First-principles data

SnAcCa2N [P4/mmm]
functional: r2SCAN+rVV10
L*: 67
CIELAB a*: -1
CIELAB yellow-blue coordinate b*: -3
chroma C*: 3

La3AlC [Pm-3m]
functional: r2SCAN meta-GGA
EFG tensor eigenvalue V_zz for La: -32.6 ×10²¹ V/m²
asymmetry parameter η of the La EFG tensor: 0.00
size of the La NMR quadrupolar coupling C_Q: 162 MHz
highest-frequency La NQR line: 34.8 MHz
EFG tensor eigenvalue V_zz for Al: 0.00 ×10²¹ V/m²
EFG tensor eigenvalue V_zz for C: 0.00 ×10²¹ V/m²

Ir2Co3 [P2/c]
functional: r2SCAN meta-GGA
DOS(E_F) (with SOC): 0.87 per eV per atom
cohesive energy with SOC: 5.27 eV per atom

CaMg2Cl6·12H2O [R-3]
functional: r2SCAN + spin-orbit coupling
valence-band spin-splitting energy: 0.00 meV
VB spin-splitting coefficient α: 0.00 eV Å
spin-splitting energy ΔE (CB): 0.00 meV
linear spin-splitting coefficient of the conduction band: 0.00 eV Å